DFT results

adsorbed Ta cluster of size n = 5 on Pt(111)
functional: r²SCAN+rVV10
remark: this method missed its lab check; reactions weren't searched for, so a lower one may exist
relative energy of the surface-bond-cleaving geometry versus the lowest-lying intact geometry: -3.64 eV

non-crystalline HfO<sub>2</sub> carrying 6.7 fluorine atoms per nm² of surface, N atom (bonded to H and 2 C, and to Hf of the surface; donating an H bond to F) of intact adsorbed HNMe2, surface concentration Γ = 0.84 nm⁻²
functional: r²SCAN ΔSCF on r²SCAN+rVV10 geometries
remark: its lab check passed, but had no case like this; one small patch, and a learned potential made the glass; the surface is metastable, as it has a lower form; a bond of the surface opens
N 1s binding energy (referenced to the vacuum level of the adsorbate-free surface, calibrated to one measured line): 405.78 eV

4H-SiC (P63mc), Ge on Si's site next to Mg on Si's site, on the hexagonal site of Si and the quasi-cubic site of Si, net spin 1 μB at charge -1 and 0 μB at charge -2
functional: HSE06
remark: the pair isn't bound at some charges; such energies were too low in their lab check
photon energy of vertical emission on electron capture at charge -1, if radiative: 1.54 eV
Franck-Condon photoionization energy for electron release from charge -2: 2.27 eV
vertical photoluminescence energy for hole capture at charge -2: 0.87 eV
optical ionization energy (vertical) for hole detrapping from charge -1: 1.60 eV

cubic aluminium (Fm-3m), randomly placed I atoms on Al sites, c = 5.8/100 per lattice site
functional: PBEsol
remark: the lattice partly rebuilt itself on relaxing; a cell changed shape, which a film might not allow
N(E<sub>F</sub>): 0.41 states/(eV atom)

hexagonal elemental ruthenium (P6<sub>3</sub>/mmc), cleavage through a sheet of interstitial H in the (0001) plane, Γ_H = 5.26 nm⁻² (1 per 3 primitive 2D cells), cell charge q = 0, cut between atomic planes spaced by 2.13 Å, post-cleavage state with H on the geometry-optimized surface
functional: r²SCAN
work function φ (of the face with H): 5.11 eV

amorphous Ga-Zn-O with Ga:Zn = 1:2, Zn atom (bonded to 4 O; 2.96 Å from the defect) at an O vacancy holding one H (charge -1; as H on metal; the missing O was bonded to 1 Ga and 3 Zn; nearest metals Zn at 1.3 Å, Ga at 1.7 Å, Zn at 2.0 Å, Zn at 2.1 Å and Zn at 3.2 Å)
functional: HSE06 on r²SCAN geometries
remark: such values missed their lab check; a learned potential made the glass; it may ionize in a larger cell; metals trap two of the electrons, and in HSE06 such forms are almost never as stable as charge +1
C_Q (e²qQ/h) of ⁶⁷Zn: -27.0 MHz

the gas-phase reaction Mo(MeCp)(CO)(NO) + Si(NH2)(OSiH3)3 → MoH(NHSi(OSiH3)3)(MeCp)(CO)(NO), second reactant: a molecular model of an amino group on oxide; surface modeled: silicon oxynitride
functional: ωB97M-V//ωB97X-D3(BJ)
Eckart transmission coefficient for the highest-energy transition state at 100 °C: 1
Eckart transmission coefficient for the highest-energy transition state at 200 °C: 1
Eckart transmission coefficient for the highest-energy transition state at 300 °C: 1
Eckart transmission coefficient for the highest-energy transition state at 400 °C: 1

the reaction CHCCHCCO* → CHCCHC* + CO* on Rh(100)
functional: rev-vdW-DF2
length of the breaking C-C bond at the TS: 1.69 angstrom
ν<sub>imag</sub> of the transition state (magnitude, slab frozen): 353 1/cm
net Bader charge of the adsorbate at the transition state: -0.80 e
ZPE difference between transition state and initial state: -0.08 eV

In-Ga-Zn oxide (amorphous, 3:2:1 metal atomic ratio), In atom (bonded to 6 O; 2.71 Å from the defect) at interstitial H (charge -1; as a hydroxyl; nearest metals Ga at 2.4 Å, In at 2.7 Å, Ga at 2.8 Å, Ga at 3.0 Å and Ga at 3.0 Å)
functional: HSE06 on r²SCAN geometries
remark: such values missed their lab check, which had only other elements; a learned potential made the glass; metals trap two of the electrons, and in HSE06 such forms are almost never as stable as charge +1
¹¹⁵In NMR quadrupolar coupling parameter C_Q: -248 MHz

β-Si<sub>3</sub>N<sub>4</sub>(0001) surface terminated with 6.0 NH<sub>2</sub> and 6.0 NH per nm², band of the antisymmetric N-H stretch of weakly hydrogen-bonded NH2 bonded to Hf and Si (the lower in wavenumber of 2 such; one mode per cell) at the reacting site after the step N-H* + N-Hf(NH2)3* → (N)2Hf(NH2)2* + NH3 (earlier: HfCl4 binds at N-H and loses Cl as HCl, then NH3 replaces the grafted group's Cl with NH2, releasing HCl (three times)), computational cell 1.5 nm² in area
functional: PBEsol
remark: the product may have lower forms
average interatomic distance in the bonds that stretch: 1.031 angstrom

free-standing ZrO<sub>2</sub> slab (parent phase: polar orthorhombic Pca21, orientation: (100), cation layers: 6), polar c axis, 1×2 cell, bare, Hf-doped with 1 Hf replacing Zr per 51 Å² cell, dopants in the second cation layer
functional: r²SCAN on r²SCAN+rVV10 geometries
remark: the same calculation in r2SCAN+rVV10 missed its lab check; the doped film is only metastable; the doped film is only metastable with the dopants in the middle
segregation energy from the film's middle (negative if favorable): 0.011 eV per Hf

(101) surface of α-cristobalite SiO<sub>2</sub> with 4.9 Q³ silanols/nm², band of the O-H stretch of weakly hydrogen-bonded OH bonded to Si (the higher in wavenumber of 2 such; 2 modes per cell) at the reacting site before the step O-H* + Mo(NtBu)2(NMe2)2 → O-Mo(NtBu)2(NMe2)* + HNMe2, computational cell 1.6 nm² in area
functional: PBEsol
remark: not checked against measurements; rough, from few k-points
per-cell infrared absorption intensity summed over x and y in the surface plane: 790 km/mol